First-principles data

[r2SCAN] tetragonal MoSi₂ (I4/mmm), (001) cleavage through a layer of substitutional W on Mo sites, C11b structure, 2.44 W per nm² or 1 per 4 primitive cells of the plane, charge-neutral cell, cleaved between atomic planes 1.33 Å apart, Si-terminated on both sides: traction (at a rigid opening of 2.2 Å) = 5.13 GPa
[r2SCAN] cubic Cu (Fm-3m), (111) cleavage through a layer of substitutional Al on Cu sites, Γ_Al = 6.03 nm⁻² (1 per 3 primitive 2D cells), cell charge q = 0, cleaved between atomic planes spaced by 2.06 Å: traction (at a rigid opening of 0.25 Å) = 18.1 GPa, traction (at a rigid opening of 0.45 Å) = 21.4 GPa, traction (at a rigid opening of 0.65 Å) = 20.3 GPa, traction (at a rigid opening of 0.9 Å) = 16.7 GPa, traction (at a rigid opening of 1.4 Å) = 9.75 GPa, traction (at a rigid opening of 2.2 Å) = 3.29 GPa